* a-InGaZnO4 (cooling rate 270 K/ps), Ga atom (bonded to 5 O at 1.85 to 2.03 Å) (the lower in coupling of 2 such), undefected host, quenched structure no. 3: r²SCAN (remark: such values missed their lab check; a learned potential made the glass) C_Q(⁷¹Ga) -18.2 MHz, η_Q 0.19